Simulation summary

compound & symmetry & system & functional & remark & equilibrium E$_a$ for Hf-vacancy-assisted diffusion from the ground-state site, Hf-rich [eV] & Q (V_Hf mechanism, equilibrium, N-rich, from the most stable site) [eV] \\
\hline
Hf1 N1 & #225 & dissolved W, element-rich limits at μ$_i$ = μ$_i$(pure element) or where a vacancy formation energy reaches zero, other compounds neglected & r2SCAN & this method missed its lab check & 4.96 & 4.07 \\